Computed values

With DFT-PBEsol, we obtain for Ru substituting for Al at the coincidence interface of NiAl(110) with Ru(0001) (one solute atom per 0.93 nm², matched at 8:15 surface cells, rotated by 30°, Ru strained by -0.2% and -2.2%) (remark: not checked against measurements; an idealized interface, with no sites tried inside the Ru) a min E_seg vs. substitutional solute in bulk NiAl (E_seg < 0: segregation favored) of -0.29 eV.
With DFT-r2SCAN, we obtain for W substituting for Al at the Σ5 (210)[001] symmetric tilt grain boundary in CsCl-type NiAl (substituting for Al 1.9 Å from the boundary plane, one solute atom per 0.73 nm²) (remark: not checked against measurements) a segregation energy from substitutional solution in the NiAl bulk (negative when the solute is bound) of -0.58 eV.